Relaxed structures from a DFT study of interstitial As at the 30° Shockley partial in Si (Fd-3m)

They can include metastable forms and reference structures, such as a clean host or a free molecule. Learned potentials proposed many of the starting structures, and made any amorphous part.

The defect in the perfect supercell (AsSi576, charge -1), relaxed in r2SCAN:
577
Lattice="20.0042 -18.8602 0 20.0042 18.8602 0 0 0 15.3993" pbc="T T T"
Si 20.007 -16.501 -0.001
Si 22.229 -15.714 -0.001
Si 11.112 -10.215 -0.001
Si 8.889 -6.285 -0.001
Si 8.889 -3.928 0
Si 35.564 -3.928 0.018
Si 4.442 -3.142 0.001
Si 11.111 -3.142 -0.001
Si 4.445 -0.784 0
Si 11.113 -0.785 0
Si 17.781 -0.793 -0.001
Si 37.788 -0.787 0.001
Si 0.001 0.002 0.001
Si 6.667 0.003 0
Si 13.335 0 0.001
Si 6.671 2.361 -0.001
Si 13.337 2.357 0.002
Si 20.003 2.356 0.001
Si 8.893 3.148 0
Si 15.565 3.129 0.007
Si 22.224 3.144 -0.001
Si 15.567 5.48 0.013
Si 22.225 5.502 0.002
Si 11.123 6.298 0.009
Si 17.782 6.283 0.011
Si 24.447 6.289 0
Si 17.781 8.641 0.012
Si 24.448 8.647 0.002
Si 11.142 8.66 0.022
Si 20.002 9.429 0.01
Si 26.67 9.434 0
Si 20.003 11.787 0.003
Si 26.672 11.791 0
Si 22.225 12.572 0.002
Si 22.225 14.93 0.002
Si 17.783 15.716 0.006
Si 15.704 12.585 0.129
Si 13.411 9.278 0.17
Si 13.676 11.596 0.602
Si 18.893 -15.718 1.924
Si 18.893 -13.36 1.923
Si 25.566 -13.356 1.922
Si 14.446 -12.574 1.923
Si 21.117 -12.574 1.922
Si 14.445 -10.217 1.923
Si 21.117 -10.217 1.92
Si 27.783 -10.21 1.918
Si 10 -9.428 1.923
Si 16.668 -9.432 1.922
Si 23.339 -9.43 1.917
Si 10 -7.071 1.924
Si 16.664 -7.075 1.921
Si 23.329 -7.073 1.916
Si 29.992 -7.081 1.893
Si 12.221 -6.287 1.923
Si 18.886 -6.291 1.919
Si 25.549 -6.285 1.908
Si 5.555 -3.927 1.926
Si 12.222 -3.93 1.924
Si 18.89 -3.935 1.921
Si 25.555 -3.927 1.913
Si 32.228 -3.91 1.915
Si 7.777 -3.142 1.925
Si 14.445 -3.145 1.923
Si 21.111 -3.145 1.918
Si 27.777 -3.136 1.913
Si 34.453 -3.139 1.933
Si 1.115 -0.784 1.926
Si 7.778 -0.785 1.925
Si 14.446 -0.788 1.925
Si 21.112 -0.788 1.921
Si 27.777 -0.779 1.916
Si 34.448 -0.783 1.923
Si 3.336 0.003 1.926
Si 10.001 -0.001 1.925
Si 16.672 -0.011 1.926
Si 23.334 0.001 1.918
Si 29.998 0.013 1.915
Si 36.673 -0.001 1.924
Si 16.675 2.342 1.932
Si 3.337 2.36 1.924
Si 10.003 2.356 1.925
Si 23.335 2.358 1.922
Si 30.001 2.368 1.92
Si 36.674 2.356 1.923
Si 5.559 3.147 1.924
Si 12.227 3.137 1.93
Si 18.894 3.138 1.929
Si 25.557 3.147 1.92
Si 32.227 3.145 1.92
Si 12.235 5.491 1.934
Si 18.895 5.496 1.933
Si 25.558 5.504 1.924
Si 32.227 5.502 1.922
Si 7.785 6.291 1.921
Si 21.116 6.286 1.93
Si 27.78 6.292 1.921
Si 21.119 8.644 1.932
Si 27.781 8.649 1.924
Si 10.004 9.423 1.927
Si 23.339 9.431 1.929
Si 23.341 11.789 1.928
Si 25.561 12.576 1.925
Si 18.902 14.925 1.933
Si 21.119 15.719 1.93
Si 32.189 -6.255 2.011
Si 14.489 6.178 1.988
Si 14.522 8.502 2.039
Si 16.701 9.411 1.961
Si 16.793 11.775 2.01
Si 18.981 12.567 1.978
Si 20.004 -16.504 3.849
Si 22.227 -15.717 3.849
Si 15.558 -13.36 3.848
Si 22.229 -13.359 3.847
Si 17.781 -12.575 3.847
Si 24.451 -12.572 3.846
Si 11.111 -10.214 3.848
Si 17.779 -10.218 3.846
Si 24.448 -10.215 3.844
Si 13.334 -9.43 3.848
Si 20.002 -9.433 3.844
Si 26.669 -9.429 3.842
Si 13.33 -7.073 3.847
Si 19.995 -7.076 3.843
Si 26.664 -7.07 3.83
Si 8.89 -6.285 3.85
Si 15.551 -6.289 3.845
Si 22.215 -6.288 3.838
Si 28.888 -6.287 3.82
Si 15.555 -3.932 3.848
Si 22.221 -3.93 3.842
Si 28.892 -3.928 3.833
Si 17.779 -3.151 3.846
Si 11.111 -3.144 3.85
Si 24.443 -3.141 3.838
Si 31.113 -3.132 3.839
Si 24.444 -0.784 3.842
Si 31.111 -0.775 3.839
Si 37.785 -0.789 3.85
Si 20.002 -0.003 3.847
Si 26.665 0.006 3.84
Si 33.336 0.004 3.846
Si 6.67 2.361 3.849
Si 26.667 2.363 3.845
Si 33.337 2.36 3.846
Si 8.893 3.146 3.85
Si 22.225 3.144 3.849
Si 35.562 3.143 3.848
Si 28.888 3.154 3.842
Si 8.895 5.504 3.848
Si 28.89 5.51 3.846
Si 24.448 6.29 3.85
Si 31.115 6.289 3.847
Si 26.672 9.435 3.849
Si 8.889 -3.928 3.85
Si 35.566 -3.935 3.854
Si 4.448 -3.14 3.853
Si 4.448 -0.783 3.851
Si 11.112 -0.788 3.851
Si 17.782 -0.797 3.85
Si -0.001 -0.001 3.85
Si 6.669 0.003 3.85
Si 13.336 -0.006 3.853
Si 13.339 2.349 3.856
Si 20.004 2.354 3.853
Si 15.578 3.091 3.879
Si 15.591 5.43 3.9
Si 22.227 5.501 3.853
Si 11.121 6.284 3.853
Si 17.795 6.27 3.869
Si 11.122 8.641 3.85
Si 17.806 8.629 3.876
Si 24.451 8.647 3.853
Si 13.35 9.413 3.866
Si 20.025 9.422 3.87
Si 13.341 11.781 3.865
Si 20.063 11.78 3.893
Si 26.672 11.792 3.851
Si 15.572 12.567 3.864
Si 22.267 12.574 3.874
Si 22.233 14.932 3.856
Si 17.784 15.713 3.853
Si 30.002 -7.072 5.746
Si 32.229 -6.29 5.745
Si 18.892 -15.718 5.773
Si 18.892 -13.361 5.772
Si 25.563 -13.357 5.772
Si 14.445 -12.574 5.772
Si 21.115 -12.575 5.772
Si 14.445 -10.217 5.772
Si 21.112 -10.218 5.77
Si 27.784 -10.213 5.767
Si 10.001 -9.428 5.774
Si 16.667 -9.432 5.771
Si 23.333 -9.431 5.767
Si 10 -7.071 5.776
Si 16.659 -7.075 5.769
Si 23.325 -7.073 5.76
Si 12.222 -6.287 5.774
Si 18.879 -6.292 5.764
Si 25.545 -6.286 5.75
Si 5.559 -3.926 5.779
Si 12.222 -3.931 5.775
Si 18.888 -3.936 5.771
Si 25.554 -3.927 5.761
Si 32.225 -3.929 5.758
Si 7.78 -3.14 5.777
Si 14.445 -3.148 5.775
Si 21.109 -3.145 5.767
Si 27.777 -3.14 5.757
Si 34.449 -3.145 5.772
Si 1.111 -0.786 5.776
Si 7.78 -0.783 5.776
Si 14.447 -0.792 5.778
Si 21.111 -0.788 5.771
Si 27.777 -0.781 5.761
Si 34.448 -0.787 5.77
Si 3.334 0.001 5.775
Si 10.003 0.002 5.776
Si 16.677 -0.027 5.785
Si 23.332 0.003 5.766
Si 29.996 0.015 5.758
Si 36.672 -0.002 5.773
Si 16.684 2.32 5.797
Si 3.335 2.358 5.774
Si 10.004 2.359 5.776
Si 23.335 2.36 5.773
Si 29.999 2.37 5.765
Si 36.673 2.356 5.773
Si 5.558 3.145 5.774
Si 12.228 3.141 5.779
Si 18.897 3.133 5.783
Si 25.556 3.15 5.769
Si 32.225 3.148 5.77
Si 12.23 5.498 5.78
Si 18.902 5.491 5.791
Si 25.558 5.507 5.774
Si 32.226 5.504 5.772
Si 7.782 6.289 5.772
Si 14.458 6.271 5.788
Si 21.123 6.281 5.785
Si 27.779 6.298 5.77
Si 14.453 8.631 5.787
Si 21.129 8.639 5.792
Si 27.781 8.652 5.774
Si 10.004 9.43 5.769
Si 16.676 9.424 5.787
Si 23.348 9.43 5.784
Si 16.679 11.784 5.788
Si 23.363 11.787 5.795
Si 18.904 12.57 5.787
Si 25.577 12.577 5.786
Si 18.895 14.928 5.78
Si 21.117 15.716 5.779
Si 13.342 11.777 7.615
Si 20.004 -16.504 7.699
Si 22.226 -15.717 7.699
Si 15.557 -13.36 7.697
Si 22.228 -13.36 7.697
Si 17.78 -12.576 7.697
Si 24.45 -12.573 7.697
Si 11.112 -10.214 7.699
Si 17.778 -10.219 7.697
Si 24.447 -10.215 7.692
Si 13.335 -9.43 7.698
Si 20 -9.434 7.695
Si 26.668 -9.428 7.69
Si 13.333 -7.074 7.699
Si 19.984 -7.078 7.687
Si 26.651 -7.07 7.671
Si 8.895 -6.284 7.705
Si 15.554 -6.29 7.698
Si 22.198 -6.288 7.676
Si 28.873 -6.285 7.662
Si 8.89 -3.927 7.702
Si 15.556 -3.933 7.7
Si 22.218 -3.93 7.689
Si 28.887 -3.925 7.68
Si 35.559 -3.932 7.698
Si 17.782 -3.157 7.701
Si 4.445 -3.142 7.702
Si 11.113 -3.142 7.701
Si 24.439 -3.139 7.684
Si 31.107 -3.125 7.674
Si 4.445 -0.784 7.701
Si 11.113 -0.785 7.701
Si 17.785 -0.804 7.707
Si 24.441 -0.782 7.689
Si 31.107 -0.77 7.677
Si 37.783 -0.789 7.699
Si -0.002 -0.002 7.7
Si 6.668 0.003 7.7
Si 13.336 -0.001 7.702
Si 20.004 -0.006 7.7
Si 26.662 0.009 7.684
Si 33.335 0.004 7.692
Si 6.67 2.36 7.7
Si 13.338 2.356 7.705
Si 20.007 2.352 7.707
Si 26.666 2.365 7.691
Si 33.337 2.36 7.694
Si 8.892 3.147 7.7
Si 15.565 3.13 7.705
Si 22.227 3.142 7.702
Si 35.561 3.143 7.697
Si 28.885 3.163 7.685
Si 8.894 5.505 7.7
Si 15.565 5.486 7.712
Si 22.23 5.499 7.709
Si 28.889 5.515 7.693
Si 11.118 6.289 7.703
Si 17.784 6.285 7.71
Si 24.451 6.289 7.703
Si 31.116 6.29 7.697
Si 11.114 8.648 7.697
Si 17.782 8.645 7.716
Si 24.454 8.646 7.709
Si 13.34 9.422 7.697
Si 20.006 9.428 7.709
Si 26.674 9.434 7.704
Si 20.008 11.786 7.714
Si 26.68 11.791 7.71
Si 15.559 12.57 7.702
Si 22.23 12.573 7.708
Si 22.227 14.931 7.705
Si 17.779 15.713 7.702
Si 32.199 -6.268 9.455
Si 18.891 -15.719 9.623
Si 18.892 -13.362 9.622
Si 25.565 -13.356 9.623
Si 14.446 -12.574 9.622
Si 21.114 -12.576 9.622
Si 14.446 -10.217 9.623
Si 21.114 -10.22 9.62
Si 27.783 -10.209 9.617
Si 10.002 -9.428 9.626
Si 16.668 -9.433 9.622
Si 23.335 -9.432 9.618
Si 30.005 -9.423 9.618
Si 10.004 -7.071 9.628
Si 16.665 -7.076 9.622
Si 23.297 -7.074 9.596
Si 29.979 -7.065 9.58
Si 12.225 -6.286 9.626
Si 18.888 -6.294 9.621
Si 25.502 -6.283 9.573
Si 5.555 -3.927 9.628
Si 12.224 -3.929 9.625
Si 18.891 -3.939 9.624
Si 25.547 -3.925 9.605
Si 32.214 -3.914 9.59
Si 7.778 -3.141 9.626
Si 14.446 -3.145 9.625
Si 21.111 -3.147 9.619
Si 27.769 -3.131 9.6
Si 34.442 -3.142 9.616
Si 1.109 -0.787 9.626
Si 7.779 -0.783 9.626
Si 14.447 -0.788 9.627
Si 21.114 -0.79 9.623
Si 27.772 -0.774 9.605
Si 34.445 -0.785 9.617
Si 3.332 0.001 9.625
Si 10.002 0.003 9.626
Si 16.672 -0.009 9.626
Si 23.335 0 9.619
Si 29.987 0.036 9.588
Si 36.67 -0.002 9.623
Si 16.673 2.347 9.63
Si 3.335 2.358 9.624
Si 10.003 2.361 9.626
Si 23.337 2.357 9.625
Si 29.995 2.383 9.606
Si 36.672 2.356 9.622
Si 5.558 3.146 9.624
Si 12.226 3.147 9.629
Si 18.892 3.142 9.629
Si 25.559 3.147 9.621
Si 32.226 3.146 9.62
Si 12.228 5.506 9.632
Si 18.892 5.5 9.635
Si 25.561 5.503 9.626
Si 32.228 5.503 9.622
Si 7.783 6.293 9.625
Si 14.455 6.276 9.629
Si 21.114 6.288 9.63
Si 27.782 6.292 9.623
Si 14.438 8.63 9.624
Si 21.113 8.646 9.636
Si 27.784 8.648 9.627
Si 16.658 9.43 9.634
Si 23.336 9.432 9.63
Si 16.66 11.792 9.639
Si 23.335 11.79 9.635
Si 18.887 12.568 9.635
Si 25.558 12.576 9.63
Si 18.888 14.927 9.63
Si 21.111 15.715 9.628
Si 13.297 11.841 11.336
Si 20.004 -16.503 11.549
Si 22.227 -15.717 11.549
Si 15.558 -13.361 11.547
Si 22.229 -13.36 11.547
Si 17.781 -12.575 11.548
Si 24.451 -12.573 11.547
Si 11.113 -10.215 11.549
Si 17.78 -10.218 11.547
Si 24.453 -10.216 11.544
Si 13.335 -9.431 11.549
Si 20.003 -9.434 11.546
Si 26.674 -9.428 11.544
Si 13.335 -7.073 11.549
Si 19.998 -7.078 11.545
Si 26.586 -7.073 11.485
Si 15.556 -6.289 11.548
Si 22.217 -6.289 11.539
Si 28.772 -6.274 11.453
Si 15.557 -3.932 11.549
Si 22.222 -3.932 11.542
Si 28.875 -3.917 11.52
Si 35.56 -3.926 11.538
Si 11.112 -3.142 11.55
Si 17.78 -3.149 11.547
Si 24.443 -3.143 11.537
Si 31.088 -3.081 11.496
Si 24.446 -0.786 11.542
Si 37.784 -0.786 11.549
Si 31.092 -0.738 11.504
Si 20.003 -0.002 11.548
Si 26.667 0.005 11.538
Si 33.333 -0.001 11.542
Si 6.671 2.362 11.55
Si 26.669 2.362 11.544
Si 33.338 2.357 11.545
Si 22.225 3.144 11.549
Si 35.561 3.142 11.547
Si 28.891 3.151 11.542
Si 28.893 5.506 11.547
Si 31.117 6.288 11.548
Si 11.128 8.663 11.539
Si 13.34 9.455 11.542
Si 15.522 12.587 11.546
Si 8.89 -6.285 11.55
Si 8.889 -3.927 11.55
Si 4.441 -3.142 11.552
Si 4.444 -0.784 11.55
Si 11.113 -0.784 11.55
Si 17.782 -0.793 11.55
Si -0.002 0 11.55
Si 6.667 0.004 11.55
Si 13.335 0.002 11.551
Si 13.335 2.359 11.554
Si 20.003 2.356 11.552
Si 15.561 3.136 11.552
Si 8.893 3.151 11.551
Si 8.9 5.51 11.552
Si 15.561 5.49 11.557
Si 22.225 5.502 11.554
Si 11.121 6.304 11.557
Si 17.778 6.29 11.557
Si 24.447 6.289 11.55
Si 17.768 8.649 11.565
Si 24.448 8.647 11.554
Si 19.994 9.431 11.558
Si 26.67 9.434 11.551
Si 19.991 11.789 11.567
Si 26.672 11.791 11.552
Si 22.216 12.573 11.558
Si 22.222 14.931 11.554
Si 17.777 15.718 11.554
Si 31.85 -5.996 12.917
Si 29.839 -7.027 13.37
Si 32.201 -3.79 13.432
Si 18.892 -15.717 13.473
Si 18.893 -13.36 13.473
Si 25.572 -13.35 13.472
Si 14.446 -12.575 13.472
Si 21.116 -12.575 13.472
Si 14.446 -10.217 13.473
Si 21.117 -10.218 13.47
Si 27.823 -10.192 13.468
Si 10.001 -9.429 13.473
Si 16.669 -9.432 13.472
Si 23.339 -9.43 13.468
Si 10.001 -7.071 13.474
Si 16.666 -7.075 13.472
Si 23.329 -7.073 13.465
Si 12.223 -6.286 13.473
Si 18.888 -6.291 13.47
Si 25.548 -6.287 13.453
Si 5.555 -3.927 13.476
Si 12.223 -3.929 13.474
Si 18.891 -3.934 13.471
Si 25.554 -3.929 13.461
Si 34.464 -3.152 13.473
Si 7.777 -3.141 13.475
Si 14.445 -3.144 13.473
Si 21.112 -3.145 13.468
Si 27.775 -3.137 13.454
Si 1.109 -0.787 13.475
Si 7.779 -0.784 13.474
Si 14.446 -0.787 13.475
Si 21.113 -0.788 13.471
Si 27.778 -0.781 13.461
Si 34.45 -0.792 13.471
Si 3.332 0.002 13.475
Si 10.001 0.003 13.475
Si 16.671 -0.007 13.474
Si 23.335 0.001 13.468
Si 29.999 0.009 13.457
Si 36.672 -0.001 13.474
Si 16.671 2.349 13.477
Si 3.337 2.36 13.474
Si 10.004 2.361 13.475
Si 23.336 2.358 13.473
Si 30.002 2.364 13.467
Si 36.674 2.356 13.473
Si 18.891 3.143 13.477
Si 25.558 3.146 13.47
Si 32.227 3.144 13.47
Si 5.56 3.15 13.474
Si 12.225 3.152 13.478
Si 12.236 5.51 13.482
Si 18.89 5.501 13.481
Si 25.559 5.504 13.474
Si 32.228 5.501 13.472
Si 7.79 6.305 13.473
Si 14.466 6.281 13.486
Si 21.112 6.288 13.478
Si 27.781 6.291 13.472
Si 14.435 8.646 13.502
Si 21.11 8.646 13.481
Si 27.782 8.648 13.475
Si 16.652 9.423 13.493
Si 23.334 9.431 13.478
Si 10.055 9.48 13.474
Si 16.606 11.781 13.498
Si 23.338 11.789 13.478
Si 18.852 12.562 13.486
Si 25.559 12.576 13.476
Si 18.885 14.921 13.479
Si 21.107 15.714 13.478
As 13.11 11.227 13.844
Si 15.558 -13.361 15.397
Si 22.231 -13.357 15.397
Si 17.781 -12.575 15.397
Si 24.454 -12.569 15.396
Si 17.78 -10.218 15.397
Si 24.457 -10.212 15.392
Si 13.334 -9.431 15.397
Si 20.003 -9.433 15.395
Si 26.681 -9.426 15.385
Si 13.333 -7.073 15.398
Si 19.998 -7.076 15.394
Si 26.662 -7.068 15.384
Si 15.555 -6.289 15.396
Si 22.218 -6.288 15.39
Si 28.877 -6.268 15.376
Si 15.556 -3.931 15.398
Si 22.223 -3.931 15.392
Si 28.883 -3.916 15.384
Si 17.779 -3.149 15.396
Si 24.445 -3.143 15.388
Si 31.102 -3.125 15.396
Si 24.446 -0.785 15.392
Si 31.107 -0.77 15.39
Si 20.002 -0.002 15.396
Si 26.668 0.004 15.389
Si 33.337 -0.002 15.394
Si 26.669 2.361 15.394
Si 33.338 2.356 15.395
Si 28.891 3.15 15.392
Si 35.561 3.142 15.397
Si 8.902 5.507 15.397
Si 28.892 5.506 15.396
Si 31.116 6.288 15.396
